Simulation summary

Calculations on Cu2CdSiSe2S2 [Fmm2] with HSE06 with spin–orbit coupling yield an intrinsic Seebeck coefficient at 900 K of -690 μV K⁻¹.

Calculations on Bi4SnS7 [P-3m1] with r2SCAN with spin–orbit coupling (remark: The undoped crystal's own electrons and holes change the coefficient by 10 μV/K or more up to 10¹⁸ per cm³ at 300 K, up to 10²⁰ at 600 K and up to 10²⁰ at 900 K, and the second set's often at heavier doping and lower temperature too. Those values, of which some even have their sign reversed, hang on the gap, and on giving electrons and holes the same relaxation time. r2SCAN usually makes a gap too narrow. HSE06 gives these bands a gap of 0.50 eV) yield an intrinsic c-axis thermopower at 300 K of 371 μV K⁻¹ and an intrinsic c-axis thermopower at 600 K of 340 μV K⁻¹.

Calculations on Sr5Ge2N6 [C2/c] with r2SCAN with spin–orbit coupling yield an intrinsic Seebeck coefficient at 900 K of -894 μV K⁻¹.

With r2SCAN with spin–orbit coupling, we obtain for Cu2GaAlO4 [P-3m1] an intrinsic Seebeck coefficient at 900 K of -509 μV K⁻¹.

Calculations on Mg2Al2Te2Se3 [P-3m1] with r2SCAN with spin–orbit coupling yield a Seebeck coefficient Sa of the undoped material at 900 K of -852 μV K⁻¹ and an intrinsic c-axis thermopower at 900 K of -1074 μV K⁻¹.

With r2SCAN with spin–orbit coupling, we obtain for Bi3InTe6 [R3m] (remark: The undoped crystal's own electrons and holes change the coefficient by 10 μV/K or more up to 10¹⁹ per cm³ at 300 K, up to 10²⁰ at 600 K and up to 10²⁰ at 900 K, and the second set's often at heavier doping and lower temperature too. Those values, of which some even have their sign reversed, hang on the gap, and on giving electrons and holes the same relaxation time. r2SCAN usually makes a gap too narrow. HSE06 gives these bands a gap of 0.03 eV) an intrinsic c-axis thermopower at 900 K of -20 μV K⁻¹.

Calculations on β-K2Te2 with r2SCAN with spin–orbit coupling (remark: The undoped crystal's own electrons and holes change the coefficient by 10 μV/K or more up to 10¹⁹ per cm³ at 900 K, and the second set's often at heavier doping and lower temperature too. Those values hang on the gap, and on giving electrons and holes the same relaxation time. r2SCAN usually makes a gap too narrow. HSE06 gives these bands a gap of 1.19 eV) yield an intrinsic c-axis thermopower at 600 K of -299 μV K⁻¹ and an intrinsic c-axis thermopower at 900 K of -235 μV K⁻¹.

With HSE06 with spin–orbit coupling, we obtain for Sr2BiGaO6 [I4/m] a Seebeck coefficient Sa of the undoped material at 900 K of -826 μV K⁻¹ and an intrinsic c-axis thermopower at 900 K of -704 μV K⁻¹.

With HSE06 with spin–orbit coupling, we obtain for NbSiSb [P4/nmm] an intrinsic c-axis thermopower at 600 K of -9 μV K⁻¹.

Calculations on CaMgTe2 [R-3m] with HSE06 with spin–orbit coupling yield an intrinsic Seebeck coefficient at 900 K of -372 μV K⁻¹.

With r2SCAN with spin–orbit coupling, we obtain for PtSe2 [R-3m] (remark: The undoped crystal's own electrons and holes change the coefficient by 10 μV/K or more up to 10¹⁹ per cm³ at 600 K and up to 10²⁰ at 900 K, and the second set's often at heavier doping and lower temperature too. Those values, of which some even have their sign reversed, hang on the gap, and on giving electrons and holes the same relaxation time. r2SCAN usually makes a gap too narrow. HSE06 gives these bands a gap of 0.76 eV) an intrinsic c-axis thermopower at 300 K of -123 μV K⁻¹.

Calculations on SnTa3S6 [P6_3/mcm] with r2SCAN with spin–orbit coupling (remark: The undoped crystal's own electrons and holes change the coefficient by 10 μV/K or more up to 10²¹ per cm³ at 300 K, up to 10²¹ at 600 K and up to 10²¹ at 900 K, and the second set's often at heavier doping and lower temperature too. Those values hang on the overlap, and on giving electrons and holes the same relaxation time. r2SCAN can close a real gap. HSE06 gives these bands no gap) yield an intrinsic c-axis thermopower at 300 K of 8 μV K⁻¹.

Calculations on GeAs2-type SiP2 with HSE06 with spin–orbit coupling yield a Seebeck coefficient Sa of the undoped material at 900 K of 134 μV K⁻¹.

Calculations on BaBi2Se4 [Cmcm] with r2SCAN with spin–orbit coupling (remark: The undoped crystal's own electrons and holes change the coefficient by 10 μV/K or more up to 10¹⁹ per cm³ at 600 K and up to 10²⁰ at 900 K, and the second set's often at heavier doping and lower temperature too. Those values, of which some even have their sign reversed, hang on the gap, and on giving electrons and holes the same relaxation time. r2SCAN usually makes a gap too narrow. HSE06 gives these bands a gap of 0.38 eV) yield an intrinsic c-axis thermopower at 300 K of -90 μV K⁻¹, an intrinsic c-axis thermopower at 600 K of -15 μV K⁻¹ and an intrinsic c-axis thermopower at 900 K of 7 μV K⁻¹.

With HSE06 with spin–orbit coupling, we obtain for Na2Se2 [P63/mmc] an intrinsic Seebeck coefficient at 600 K of -624 μV K⁻¹.

With HSE06 with spin–orbit coupling, we obtain for orthorhombic BaSi2 [Pnma] an intrinsic Seebeck coefficient along the b axis at 600 K of -447 μV K⁻¹.

Calculations on Ru2Ge3 [Pbcn] with HSE yield an intrinsic Seebeck coefficient at 600 K of 581 μV K⁻¹ and an intrinsic Seebeck coefficient at 900 K of 389 μV K⁻¹.

Calculations on Ba3Si4P6 [P21/m] with r2SCAN with spin–orbit coupling (remark: The undoped crystal's own electrons and holes change the coefficient by 10 μV/K or more up to 10¹⁹ per cm³ at 900 K, and the second set's often at heavier doping and lower temperature too. Those values hang on the gap, and on giving electrons and holes the same relaxation time. r2SCAN usually makes a gap too narrow. HSE06 gives these bands a gap of 1.08 eV) yield a S (undoped, third-best conducting axis, 300 K) of 693 μV K⁻¹.

Calculations on Ta2Rh2InSb [I-42d] with HSE06 with spin–orbit coupling yield a Seebeck coefficient Sa of the undoped material at 600 K of 6 μV K⁻¹.

Calculations on Ta3AlC2 [P63/mmc] with r2SCAN with spin–orbit coupling (remark: The undoped crystal's own electrons and holes change the coefficient by 10 μV/K or more up to 10²⁰ per cm³ at 300 K, up to 10²¹ at 600 K and up to 10²¹ at 900 K, and the second set's often at heavier doping and lower temperature too. Those values, of which some even have their sign reversed, hang on the overlap, and on giving electrons and holes the same relaxation time. r2SCAN can close a real gap. HSE06 gives these bands no gap) yield an intrinsic c-axis thermopower at 300 K of 3 μV K⁻¹, an intrinsic c-axis thermopower at 600 K of 0 μV K⁻¹ and an intrinsic c-axis thermopower at 900 K of -7 μV K⁻¹.

Calculations on γ′-GaSe [R-3m] with r2SCAN with spin–orbit coupling yield an intrinsic Seebeck coefficient at 600 K of -357 μV K⁻¹.

Calculations on chalcopyrite BeSnAs2 [I-42d] with HSE06 with spin–orbit coupling yield an intrinsic Seebeck coefficient at 600 K of -63 μV K⁻¹.

Calculations on Sb3SeS3 [P-1] with HSE06 with spin–orbit coupling yield a thermoelectric power of the undoped crystal along its lowest-resistivity direction at 300 K of -3 μV K⁻¹.

With r2SCAN with spin–orbit coupling, we obtain for Ba2AgSi3 [Fddd] (remark: The undoped crystal's own electrons and holes change the coefficient by 10 μV/K or more up to 10¹⁹ per cm³ at 300 K, up to 10²⁰ at 600 K and up to 10²¹ at 900 K, and the second set's often at heavier doping and lower temperature too. Those values, of which some even have their sign reversed, hang on the gap, and on giving electrons and holes the same relaxation time. r2SCAN usually makes a gap too narrow) an intrinsic c-axis thermopower at 900 K of 25 μV K⁻¹.

With r2SCAN with spin–orbit coupling, we obtain for BaYCuTe2S [Cmcm] (remark: The undoped crystal's own electrons and holes change the coefficient by 10 μV/K or more up to 10¹⁹ per cm³ at 900 K, and the second set's often at heavier doping and lower temperature too. Those values hang on the gap, and on giving electrons and holes the same relaxation time. r2SCAN usually makes a gap too narrow. HSE06 gives these bands a gap of 1.06 eV) a Seebeck coefficient Sa of the undoped material at 300 K of -56 μV K⁻¹ and an intrinsic Seebeck coefficient along the b axis at 300 K of -51 μV K⁻¹.

Calculations on Bi2SeS2 [R-3m] with HSE06 with spin–orbit coupling yield an intrinsic c-axis thermopower at 300 K of 332 μV K⁻¹.

Calculations on Al5P3Se3 [Pmm2] with HSE06 with spin–orbit coupling yield a Seebeck coefficient Sa of the undoped material at 900 K of 39 μV K⁻¹.

Calculations on CuCoZrS4 [Imma] with HSE06 with spin–orbit coupling yield an intrinsic Seebeck coefficient at 600 K of -215 μV K⁻¹ and an intrinsic Seebeck coefficient at 900 K of -86 μV K⁻¹.

Calculations on Cu2CdGeSe2S2 [Fmm2] with HSE06 with spin–orbit coupling yield a Seebeck coefficient Sa of the undoped material at 600 K of -515 μV K⁻¹, a Seebeck coefficient Sa of the undoped material at 900 K of -337 μV K⁻¹, an intrinsic Seebeck coefficient along the b axis at 600 K of -804 μV K⁻¹, an intrinsic Seebeck coefficient along the b axis at 900 K of -507 μV K⁻¹, an intrinsic c-axis thermopower at 600 K of -703 μV K⁻¹ and an intrinsic c-axis thermopower at 900 K of -463 μV K⁻¹.

With r2SCAN with spin–orbit coupling, we obtain for HfCuSiAs [P4/nmm] (remark: The undoped crystal's own electrons and holes change the coefficient by 10 μV/K or more up to 10²¹ per cm³ at 300 K, up to 10²¹ at 600 K and up to 10²¹ at 900 K, and the second set's often at heavier doping and lower temperature too. Those values, of which some even have their sign reversed, hang on the overlap, and on giving electrons and holes the same relaxation time. r2SCAN can close a real gap) an intrinsic c-axis thermopower at 600 K of -4 μV K⁻¹ and an intrinsic c-axis thermopower at 900 K of -6 μV K⁻¹.

Calculations on BaSrZnP2 [Cmc2_1] with r2SCAN with spin–orbit coupling (remark: The undoped crystal's own electrons and holes change the coefficient by 10 μV/K or more up to 10¹⁸ per cm³ at 900 K, and the second set's often at heavier doping and lower temperature too. Those values hang on the gap, and on giving electrons and holes the same relaxation time. r2SCAN usually makes a gap too narrow. HSE06 gives these bands a gap of 1.28 eV) yield an intrinsic c-axis thermopower at 900 K of -26 μV K⁻¹.

Calculations on BeP2 [P2_1/c] with r2SCAN with spin–orbit coupling yield a thermoelectric power of the undoped crystal along its lowest-resistivity direction at 900 K of -4 μV K⁻¹.